Computed values

Within r2SCAN+rVV10, the single-layer ZrSe3/1T-TaSe2 interface is found to have a change of vacuum level on adding the sheet of -0.077 eV. the single-layer InSe/Ag(110) interface was studied in r2SCAN+rVV10, where its change of vacuum level on adding the sheet equals 0.041 eV.